Calculated properties

Task: estimate the r2SCAN+rVV10 result for C2H5NO2 (P1) (at 4 GPa).
Answer: enthalpy relative to the P31 phase 0.860 meV/atom